DFT results

Within HSE06-D3(BJ)//r²SCAN+rVV10, the reaction Al(OH)2* + F* → Al vacancy + AlF(OH)2(g) at a top Al atom (originally bonded to 3 F and 3 O) on fluorinated (0001)-oriented alpha-phase Al₂O₃, fluorine areal density 10.2×10¹⁴ cm⁻² (after surface restructuring, in a cell of 1.37 nm²) (remark: not checked against measurements; the surface has many rebuilt forms, and lower ones may exist) is found to have a desorption energy (E_des) of the etch product of 5.65 eV.
Within r²SCAN+rVV10, the reaction Ga(C2H5)2* + F* → Ga vacancy + GaF(C2H5)2(g) at a top Ga atom (originally bonded to 6 F) on GaF3(01-12) at its sixfold site (2.01 nm² cell) (remark: not checked against measurements; a state may be metastable) is found to have a desorption energy (E_des) of the etch product of 2.83 eV.
The reaction Hf(C2H5)3* + F* → Hf vacancy + HfF(C2H5)3(g) at a top Hf atom (originally bonded to 6 F; already out on the surface, 6.3 Å from its lattice site) on fluorinated (1̄11) surface of monoclinic HfO₂ with 18.3 F atoms per nm² (after surface restructuring, in a cell of 1.31 nm²) was studied in ωB97M-V//r²SCAN+rVV10 (remark: not checked against measurements; the surface has many rebuilt forms, and lower ones may exist; the surface is metastable, as it has a lower form), where its desorption energy (E_des) of the etch product equals 2.62 eV.
The reaction Hf(OCH3)3* + F* → Hf vacancy + HfF(OCH3)3(g) at a top Hf atom (originally bonded to 6 F) on a-HfF₄ (1.39 nm² supercell) was studied in ωB97M-V//r²SCAN+rVV10 (remark: not checked against measurements; one site of one small amorphous model), where its desorption energy (E_des) of the etch product equals 3.95 eV.